Computed values

At the TASK level, V_O with added N near the a-SiO2/a-InGaZnO4 interface (model 2) (0.5 Å into the a-InGaZnO4 from interface 2) (remark: one site in one model; a metastable level in HSE06; the glass itself may hold the carrier; includes a wider rearrangement of the stack; the same calculation in HSE06 missed its lab check) shows an E(+2/+1) − EV, with EV of amorphous InGaZnO4 of 0.69 eV.
At the HSE level, nitrogen substituting for oxygen near the interface of amorphous Al2O3 on amorphous InGaZnO4 (2.7 Å into the a-InGaZnO4 from interface 2) (remark: one site in one model; the glass itself may hold the carrier; includes a wider rearrangement of the stack; this method missed its lab check) shows an E(+2/-1) − EV, with EV of amorphous InGaZnO4 of 2.03 eV.